DFT results

- dried amorphous SiO2 with 1.4 × 10¹⁴ free OH/cm² and strained, exposed surface Si, reaction O-H* + Ru(tmm)(CO)3 → O-Ru(CO)3(tmm·H)* (Ru(tmm)(CO)3 = tricarbonyl(trimethylenemethane)ruthenium) at a full inhibitor layer of aniline (bound by aniline → C6H6N* + H*; 1.4 per nm²), supercell area 1.45 nm², p_gas = 10 Pa: transition-state theory on ωB97M-V//r²SCAN+rVV10 (remark: not checked against measurements; a higher saddle may lie on the way; an unconfirmed saddle; one patch of a glass that a learned potential made; the slab has a lower form; with estimated vibrations) Arrhenius activation energy of the reaction from the adsorbed state at 250 °C 1.33 eV, log10[k(250 °C)/s⁻¹] for the adsorbed precursor state reacting -0.4, log10 of the reverse rate constant in s⁻¹ at 250 °C -0.5, log10 of the forward rate per site in s⁻¹ at 250 °C, ignoring the reverse reaction -8.0
- clean W(110), reaction Mo(PhEt)2 → C16H19Mo* + H* (by C-H scission; Mo(PhEt)2 = bis(ethylbenzene)molybdenum) at a full inhibitor layer of pyridine (bound by pyridine → C5H4N* + ½ H2; 4.7 per nm²), less one molecule per cell,, supercell area 1.48 nm², p_gas = 10 Pa: transition-state theory on r²SCAN+rVV10 (remark: not checked against measurements; a spectator ligand has slipped on or left its metal; other bonds change too; the inhibitors move aside, over an unknown barrier; with estimated vibrations) Arrhenius activation energy of the reaction from the adsorbed state at 250 °C 0.81 eV, log10 of the frequency factor for reaction of the adsorbed molecule in s⁻¹ at 250 °C 11.6, log10[k(250 °C)/s⁻¹] for the adsorbed precursor state reacting 3.9, log10 of the reverse rate constant in s⁻¹ at 250 °C 4.6
- bare Ru(0001), reaction MoO2Cl2 → MoOCl2* + O* at a full inhibitor layer of ethanol (bound by EtOH → C2H5O* + ½ H2; 5.7 per nm²), less one molecule per cell,, 1.57 nm² cell, gas at 10 Pa: transition-state theory on r²SCAN+rVV10 (remark: not checked against measurements; from a constrained structure, not a true saddle; the adsorbed precursor is ionized, so this holds only at about one per cell; the inhibitors move aside, over an unknown barrier; the rate leaves out the wait in a deeper state, so may be far too fast; the top may be a constrained point on the way into the layer; with estimated vibrations) Arrhenius activation energy of the reaction from the adsorbed state at 400 °C 0.06 eV, log10 of the frequency factor for reaction of the adsorbed molecule in s⁻¹ at 400 °C 12.2, log10[k(400 °C)/s⁻¹] for the adsorbed precursor state reacting 11.7
- amorphous Si3N4 with 4.3 NH2 and 4.3 NH per nm², reaction N-H* + AlEt3 → N-AlEt2* + C2H6 (AlEt3 = triethylaluminium), 1.16 nm² cell, gas at 10 Pa: transition-state theory on r²SCAN+rVV10 (remark: this method missed its lab check on sticking probabilities; its edge-sharing tetrahedra may be unusually reactive; one patch of a glass that a learned potential made; the slab has a lower form) Arrhenius activation energy of the reaction from the adsorbed state at 250 °C 0.86 eV, log10 of the frequency factor for reaction of the adsorbed molecule in s⁻¹ at 250 °C 12.3, log10[k(250 °C)/s⁻¹] for the adsorbed precursor state reacting 4.0, log10 of the reverse rate constant in s⁻¹ at 250 °C 1.9, base-10 logarithm of the reactive sticking coefficient, 250 °C -0.1